Simulation summary

Calculations on Ti3SnC [P4/mbm, tetragonal] with PET-MAD-S 1.6 (machine-learned potential) (remark: doubtful; without LO-TO splitting) yield a highest-frequency Γ mode without LO–TO splitting of 621 cm⁻¹.
Calculations on YPd2Au8 [C2/m, monoclinic] with WC yield a density of states N(E) averaged over approximately E_F ± 0.4 eV of 0.391 states/eV per atom.